{"compound": "rhombohedral SrCa8Ag6", "space_group": "R-3, #148", "method": "DFT-r2SCAN", "volume [Å³ per atom]": 30.4}
{"compound": "rhombohedral KTiS2", "space_group": "R3m, #160", "method": "DFT-r2SCAN", "magnetisation [T]": 0.14, "spin polarisation at Fermi level [%]": 100}
{"compound": "rhombohedral SrCaNF", "space_group": "R3m, #160", "method": "DFT-r2SCAN", "distance to the next valence band [eV]": 0.00}
{"compound": "RhPdZn2", "space_group": "P4/mmm", "method": "DFT-r2SCAN", "interband ε2 (3 eV)": 11, "interband ε2 (5 eV)": 5.0}
{"compound": "Au3GeBi2", "space_group": "Imm2", "method": "DFT-r2SCAN", "computed band gap with spin-orbit coupling [eV]": 0.00}
{"compound": "rhombohedral Co2AuSn4", "space_group": "R-3m, #166", "method": "DFT-r2SCAN", "states at the Fermi level per eV per atom of its element (Co 3d)": 0.84, "states at the Fermi level per eV per atom of its element (Au 5d)": 0.092, "states at the Fermi level per eV per atom of its element (Sn 5s)": 0.038, "states at the Fermi level per eV per atom of its element (Sn 5p)": 0.29}
{"compound": "monoclinic Ba2CePaS6", "space_group": "P21/c, #14", "method": "r2SCAN+rVV10", "mean Bader charge (Ba) [e]": 1.53, "mean Bader charge (Ce) [e]": 1.88, "mean Bader charge (Pa) [e]": 2.37, "mean Bader charge (S) [e]": -1.22}
{"compound": "rhombohedral K2TiW3O12", "space_group": "R-3m, #166", "method": "DFT-r2SCAN", "electrons per atom (filled shells, O 2p)": 4.9, "band centre from the valence band top (filled shells, O 2p) [eV]": -2.28}
{"compound": "monoclinic RbNaTiO3", "space_group": "C2/c, #15", "method": "DFT-r2SCAN", "bulk over shear modulus": 3.12, "longitudinal sound speed [km/s]": 5.06, "transverse sound speed [km/s]": 2.40, "mean sound speed [km/s]": 2.70, "Debye temperature [K]": 327, "minimum lattice thermal conductivity [W/(m K)]": 0.91}
{"compound": "Ti2MoCo", "space_group": "Fm-3m", "method": "DFT-r2SCAN", "net magnetic moment [μB per atom]": 0.04}
{"compound": "Sr2YbSbBr3", "space_group": "P4/mmm", "method": "r2SCAN+rVV10 shifted to the HSE06 gap", "refractive index at long wavelengths": 2.12, "electronic permittivity": 4.50, "refractive index at 589 nm": 2.54, "birefringence at long wavelengths": 0.137, "birefringence at 589 nm": 0.383, "onset of direct absorption at 1 per μm [eV]": 2.00}
{"compound": "orthorhombic Zr2Ni3Pt3", "space_group": "Pmmm, #47", "method": "DFT-r2SCAN", "states at Fermi level with spin-orbit coupling [per eV per atom]": 0.21, "cohesive energy with spin-orbit coupling [eV/atom]": 5.81}